According to ωB97M-V//ωB97X-D3(BJ), the gas-phase dissociation ZnH(vinyl) → ZnH + C2H3 (remark: not checked against measurements) has a bond dissociation energy at 0 K of 3.46 eV.

At the r²SCAN-D4//ωB97X-D3(BJ) level, the reaction Co(NO)(g) → Co(g) + NO(g) (remark: not checked against measurements; the double hybrid and the other functionals disagree; a ground state's spin is unsure; lacks the spin-orbit correction) shows a bond dissociation energy at 0 K of 1.80 eV.

At the r²SCAN-D4//ωB97X-D3(BJ) level, the gas-phase dissociation In(OiPr)2 → In(OiPr) + OiPr (remark: not checked against measurements) shows a bond dissociation energy at 0 K of 1.35 eV.

At the r²SCAN-D4//ωB97X-D3(BJ) level, the gas-phase dissociation BMeI → BI + CH3 (remark: not checked against measurements) shows a bond dissociation energy at 0 K of 3.17 eV.

At the B2GP-PLYP-D3(BJ)//ωB97X-D3(BJ) level, cleavage of the MgCl–Br bond in gas-phase MgClBr (remark: not checked against measurements) shows a bond dissociation energy at 0 K of 4.05 eV.

According to B2GP-PLYP-D3(BJ)//ωB97X-D3(BJ), cleavage of the FeH(CO)–H bond in gas-phase FeH2(CO) (remark: not checked against measurements; a ground state's spin is unsure; spin-contaminated) has a bond dissociation energy at 0 K of 1.44 eV.

According to ωB97M-V//ωB97X-D3(BJ), the gas-phase dissociation MoCp(CO)(NO) → Mo(CO)(NO) + Cp (remark: not checked against measurements; the double hybrid and the other functionals disagree; a ground state's spin is unsure) has a bond dissociation energy at 0 K of 4.57 eV.

At the CCSD(T)//ωB97X-D3(BJ) level, the reaction IrCl(CO)2(g) → IrCl(CO)(g) + CO(g) (remark: not checked against measurements; includes a large, rough spin-orbit shift) shows a bond dissociation energy at 0 K of 2.56 eV.